DFT results

HISS run on RbTlS (C2/m), (110) surface, 4.2 Å film finished: EA = 1.94 eV
r²SCAN run on MgZnSn3O8 (Cm), neutral Zn antisite on the Sn site (site 2 of 2), 26-atom cell, from the pure elements finished: formation energy = 4.53 eV
PBE0 run on In3Ga5Se4S4 (P1), As incorporated on the S sublattice (site 2 of 4), 1 in 8 (remark: doubtful) finished: total spin magnetic moment of the cell = 0.500 μ_B, maximum local spin moment = 0.144 μ_B
HSE06 run on Ta2W3C5 (Amm2) finished: density of states N(E) averaged over approximately EF ± 0.4 eV = 0.410 states/eV per atom
PBEsol run on La2MnIr3 (R-3m), neutral Mn vacancy defect, 24-atom cell finished: density of states N(E) averaged over approximately EF ± 0.4 eV = 0.691 states/eV per atom, spin polarization near the Fermi level = -4.69 %, total spin magnetic moment of the cell = 8.245 μ_B, maximum local spin moment = 2.813 μ_B
PBEsol run on BeCd2SeTe2 (I-4m2), (100) slab, 8.5 Å film finished: EA = 3.76 eV
LDA run on Cs3K2NaP3H3 (R3) (remark: doubtful: it includes the strain energy of another functional's geometry) finished: alloy formation enthalpy from the P3m1 parent compounds CsNaPH and CsKPH = -0.359 meV atom⁻¹
r²SCAN run on GdSbO4 (P2/c) finished: formation energy = -2.54 eV/atom
PBEsol+D3(BJ) run on Cd6STe5 (P3m1), Ag incorporated on the Cd sublattice (site 4 of 6), 1 in 18 (remark: doubtful: the moment doesn't fit the electron count, so bands are partly filled on this k-mesh) finished: total spin magnetic moment of the cell = 0.521 μ_B, maximum local spin moment = 0.085 μ_B
r²SCAN run on Cr2Ag2SbS6 (C2/m), (010) surface, 16.1 Å film finished: valence band maximum below the vacuum level = 5.13 eV
HSE06 run on HfTiAsP (P-3m1) finished: computed band gap = 0.00 eV
HSE06 run on Ga4NP2As (P-4m2), Si incorporated on the As sublattice, 1 in 4 (remark: doubtful) finished: total spin magnetic moment of the cell = 1 μ_B
r²SCAN run on Ta4AuC2As (P-6m2), Si incorporated on the As sublattice, 1 in 4 finished: substitution energy = 0.45 eV
WC run on Ta3V2N5 (P-6m2), C incorporated on the N sublattice (site 1 of 3), 1 in 20 finished: density of states N(E) averaged over approximately EF ± 0.4 eV = 0.254 states/eV per atom
r²SCAN run on YZn2Ge2 (Cmcm), (110) slab, 7.8 Å film finished: average distance from each atom to its closest neighbor = 2.627 Å, geometric slab thickness excluding atomic radii = 7.301 Å, smallest interatomic separation = 2.486 Å
SCAN+rVV10 run on Rh5GaS8 (F222), neutral H interstitial, 28-atom cell finished: density of states N(E) averaged over approximately EF ± 0.4 eV = 0.390 states/eV per atom
r²SCAN+SOC run on HfTaB4 (P6/mmm), (11-20) slab, 9.3 Å film finished: surface energy σ = 2.77 J m⁻²
HISS run on In2Al3Sb5 (I-4m2), (100) surface, 8.9 Å film finished: EA = 3.87 eV
r²SCAN run on AgGeSiP3 (Cm), (010) surface, 7.5 Å film finished: EA = 5.08 eV
r²SCAN run on Hf2TaMoSi2 (Pmc21), Zr substituting for Ta, 1 in 4 finished: unit-cell edge length a = 3.550 Å, b lattice parameter = 8.345 Å, c-axis lattice parameter = 6.954 Å, average of the 6 shortest interatomic distances from the doping site = 2.708 Å, change in average atomic volume = 1.291 %
LDA run on Sr3TaTi2O9 (P-3m1), neutral Sr vacancy defect (site 2 of 2), 30-atom cell, from the pure elements (remark: doubtful: it includes the strain energy of another functional's geometry) finished: formation energy = 4.59 eV
optB86b-vdW run on NbCo4Al5 (P4/mmm) (remark: doubtful: it includes the strain energy of another functional's geometry) finished: formation energy = -0.56 eV/atom
mBJ run on monoclinic Sr2SiO4, In incorporated on the Si sublattice, 1 in 4 finished: total spin magnetic moment of the cell = 1 μ_B, maximum local spin moment = 0.587 μ_B
r²SCAN run on TiVGe (I4/mmm), neutral N interstitial defect, 30-atom cell finished: maximum host-atom displacement = 0.162 Å
N12 run on Zn5S3Se2 (Imm2), (100) surface, 5.8 Å film finished: EA = 3.25 eV
rev-vdW-DF2 run on Sc2Sb2S3Te3 (Pm) finished: formation energy = -0.89 eV/atom
SCAN run on MgZnS2 (I-42d), neutral Mg-on-Zn antisite, 32-atom cell, from the pure elements (remark: doubtful: it includes the strain energy of another functional's geometry) finished: formation energy = -1.43 eV
r²SCAN run on spinel Mg2VO4, Ta incorporated on the Mg sublattice, 1 in 8 finished: substitution energy = 0.49 eV
HSE06 run on Tl5Se2I (I4/mcm) finished: computed width of the largest electronic gap close to EF = 1.172 eV, computed gap between the highest occupied and lowest unoccupied levels = 1.172 eV
HSE06 run on Cs2K2NiO4 (Cm) finished: net magnetic moment μ = 0.22 μB per atom
r²SCAN run on Li2TiO3 (C2/c), (010) surface, 12.8 Å film finished: computed minimum direct band gap = 2.288 eV
PBEsol+DMFT run on Co3Si, (100) slab, about 8 Å thick, with Rh for the outermost Co finished: largest lasting magnetic moment of any d shell in the paramagnetic regime = 0.491 μ_B, max. d-shell μ_inst = 1.483 μ_B, quasiparticle mass renormalization = 1.521